DFT results

Compound; System; Functional; Remark; Segregation energy from the sixth atomic layer to the second atomic layer, negative if favourable [eV]; E_seg, 6th → 4th layer (negative if favorable) [eV]
H-covered AlN(000-1) surface; neutral B atom on Al's site, H coverage of 3/4 monolayer, surface supercell of 1.00 nm²; RPBE//r2SCAN+rVV10; r2SCAN+rVV10 missed its lab check; -0.86; -0.06
H-covered GaN(000-1) surface; neutral Zn atom on Ga's site, H coverage of 3/4 monolayer, surface supercell of 1.05 nm²; r2SCAN+rVV10; "this method missed its lab check; may include the trapping of the dopant's carrier; the polar slab has an unscreened field"; -0.55; -0.11
clean GaAs(111)B-2×2; neutral Mg atom on Ga's site, 1.66 nm² cell; r2SCAN+rVV10; "this method missed its lab check; may include the trapping of the dopant's carrier"; -0.06; -0.08
clean InAs(111)B-2×2; neutral Si atom on In's site, 1.92 nm² cell; HSE06-D3(BJ)//r2SCAN+rVV10; r2SCAN+rVV10 missed its lab check; -0.39; 0.14